- zinc blende GaN with Zn on 8.33% of the cation sites and Ti on 8.33% of the cation sites, stress-free, one quasi-random Ga40Zn4Ti4N48 cell: r2SCAN+rVV10 (remark: the same calculation in HSE06 missed its lab check) calculated band gap (counting any defect levels) 1.89 eV
- orthorhombic Ca₅Ir in Pnma, orthorhombic, r2SCAN cell and atomic positions, with b > a > c: LAK ⟨vF⟩ 3.82 ×10⁵ m/s
- aqueous Si(NH2)2-NH in the ring Si(NH2)2NH(SiH2NH)2, starting species, no attack yet on the dash-marked bond: ωB97M-V/SMD//B3LYP-D4 Wiberg bond index of the Si–N bond to the leaving group 0.75, IAO charge on the central Si atom 1.74 e, leaving-nitrogen IAO charge -1.21 e, ε_HOMO -9.247 eV, E(LUMO) (may correspond to a diffuse state) 0.803 eV
- Σ99 (7 7 10)[1-10] symmetric tilt grain boundary in bcc Mo: PBEsol + Landauer transport (remark: the same calculation in r2SCAN missed its lab check) areal resistance 0.724 fΩ m², mean electron reflectivity 47.4 %, Landauer–Büttiker conductance per unit area 0.6553 ×10¹⁵ S/m²
- Cl atom loss from gaseous Sb(CF₃)Cl₂ to form Sb(CF₃)Cl: CCSD(T)//ωB97X-D3(BJ) (remark: not checked against measurements) BDE(0 K) 3.33 eV
- gaseous CFI3, name: fluorotriiodomethane: ωB97M-V//ωB97X-D3(BJ) proportion of I 5p character in the vertically ionised molecular orbital 100 %, r_rms of the orbital vacated on vertical ionisation 2.5 Å
- polar Pca2₁ ZrO₂ containing Al on 6.25% of cation sites together with compensating O-site vacancies on 1.56% of O sites, biaxially strained (+2%) (111) film, single Zr₃₀Al₂O₆₃ SQS, coherent polarization reversal, O-crossing path through Pbcm (cation planes traversed): r2SCAN+rVV10 (remark: the polar phase is strongly distorted) mean distance moved by the anions relative to the cations 0.861 Å, anion effective charge Z_eff averaged over its displacement -2.03 e
- amorphous In-Zn oxide (In:Zn = 1:2), O atom (bonded to 3 Zn; 3.64 Å from the defect) at an O vacancy (charge 0; the missing O was bonded to 2 In and 2 Zn; nearest metals In at 1.5 Å, Zn at 1.9 Å, In at 2.6 Å, Zn at 3.0 Å and Zn at 3.0 Å): DFT-r2SCAN (remark: not checked against measurements; a learned potential made the glass; with the core hole its sign may differ) O 1s BE shift (initial state only) vs. mean O BE of the defect-free film -0.70 eV, initial-state O 1s core-level binding energy shift relative to the same atom in the defect-free structure -0.11 eV